Computed values

compound; space group; system; method; remark; result
Ag_5 on the (101) face of α-cristobalite SiO2, single silanol number 4.9 OH/nm²; -; lowest-lying isomer found, unreacted with the support; r2SCAN+rVV10; "this method missed its lab check; the flat form isn't level"; "E_b = [n E_adatom/slab − E_cluster/slab − (n − 1) E_slab]/n 1.25 eV; E_form per atom (vs. bulk metal) 1.51 eV; binding energy per atom relative to free atoms (positive = bound) 1.66 eV; energy to split into supported clusters of 3 and 2 atoms 1.51 eV"
Cl at the coincidence interface of Cu(111) with Ti-terminated TiN(111); -; most stable interstitial site, one solute atom per 0.66 nm², matched at 4:3 surface cells, rotated by 30°, TiN strained by -2.4% and -2.4%; r2SCAN; "not checked against measurements; an idealized interface, with no sites tried inside the TiN"; dopant or impurity segregation energy, bulk Cu substitutional site as zero (negative if trapped) 0.02 eV
clean TiN(100); -; "reaction [CH3O]* + Ru(EtCp)2 → EtCp* + [CH3O]Ru(EtCp) (Ru(EtCp)2 = bis(ethylcyclopentadienyl)ruthenium) at a full inhibitor layer of trimethoxy(propyl)silane (bound by Si(nPr)(OMe)3 → SiC5H13O2* + CH3O*; 1.7 per nm²), 10 Pa gas pressure, 1.78 nm² cell"; transition-state theory on rev-vdW-DF2//r2SCAN+rVV10; "not checked against measurements; from a constrained structure, not a true saddle; its electronic state is in doubt; the final products' energy is unknown; with estimated vibrations"; "base-10 logarithm of the per-site net rate in s⁻¹ at 150 °C, assuming no competing reactions -67.6; base-10 logarithm of the per-site net rate in s⁻¹ at 250 °C, assuming no competing reactions -54.8; base-10 logarithm of the per-site net rate in s⁻¹ at 350 °C, assuming no competing reactions -46.1"
Al3Sc; No. 221; unsupported 1.89-nm-thick nanosheet with (111) faces, made, 8 monolayers; RPBE on rescaled r2SCAN geometries; this method missed its lab check on elements' work functions; workfunction ϕ 4.20 eV
reaction Ru(tmm)(CO)3* → Ru(tmm)(CO)2* + CO* on Al-terminated RuAl(100); -; tmm: trimethylenemethane; RPBE//rev-vdW-DF2; "this method puts whole depositions too far uphill; a bond is so stretched that an adsorbate may be little more than its pieces"; energy change of the surface reaction, each species adsorbed on its own -1.54 eV
pseudomorphic aluminum on titanium (0001); -; 2 ML thick; r2SCAN+rVV10; the slab's magnetism may be an artefact; "electronic work function (EWF) 4.26 eV; d_min between first-ML atoms and substrate Ti 2.84 angstrom; size of the outermost atomic layer's Hirshfeld spin moment, per atom 0.00 μB"
the gas-phase dissociative ionization e⁻ + GaMe(CF3) → GaMe + CF3⁺ + 2 e⁻; -; -; B2GP-PLYP-D3(BJ)//ωB97X-D3(BJ); not checked against measurements; thermodynamic threshold energy at 0 K 10.48 eV
TiBr4* + SiH3* → TiBr3* + SiH3Br* on C54-TiSi2(111) (Si termination); -; -; harmonic transition-state theory on rev-vdW-DF2; this method missed its lab check on barriers; "log10 of the forward rate coefficient in s⁻¹ per surface site at 200 °C, for unit coverages of the reactants 7.8; log10 of the forward rate coefficient in s⁻¹ per surface site at 300 °C, for unit coverages of the reactants 8.5; log10 of the forward rate coefficient in s⁻¹ per surface site at 400 °C, for unit coverages of the reactants 9.0"